First-principles data

Task: estimate the RPBE on rescaled PBEsol geometries result for the Sn solute atom at the (111) surface of iridium (Fm-3m, cubic) (with respect to substitutional Sn on a mid-terrace top-layer Ir site, unreconstructed stepped (332) surface with 12.5 Å wide terraces separated by close-packed, {111}-microfaceted B steps, one Sn every 8.1 Å along the step direction) (remark: not checked against measurements).
Answer: relative energy of the solute on a step-edge Ir lattice site -0.76 eV, E_site (solute replacing top-layer Ir at the step foot) 1.21 eV, E_site (solute adatom attached to the step, μ_Ir = E_bulk per atom) -0.71 eV and site energy of the solute adsorbed on the terrace, with a bulk reservoir for the extra iridium atom -0.20 eV

Task: estimate the r2SCAN+rVV10 on rescaled PBEsol geometries result for the Sb solute atom at the (111) surface of copper (Fm-3m, cubic) (unreconstructed Cu(557), A steps ({100} microfacets), 12.4 Å wide terraces, 1 Sb atom per 7.6 Å of step edge, with respect to Sb replacing a first-layer Cu atom in the middle of the terrace) (remark: not checked against measurements).
Answer: relative energy of the solute on a step-edge Cu lattice site -0.45 eV, E_site (solute replacing top-layer Cu at the step foot) 0.51 eV, E_site (solute adatom attached to the step, μ_Cu = E_bulk per atom) -0.27 eV and site energy of the solute adsorbed on the terrace, with a bulk reservoir for the extra copper atom 0.56 eV

Task: estimate the PBEsol on rescaled r2SCAN geometries (VASP) result for Au on Ag's site at the coherent twin boundary on (111) in Ag (Fm-3m) (relative to its site in the bulk) (remark: not checked against measurements).
Answer: relative energy of the site with local hexagonal stacking at a distance of 0.0 Å from the middle of the fault 0.004 eV and site energy at 2.4 Å from the fault center (cubic stacking) 0.001 eV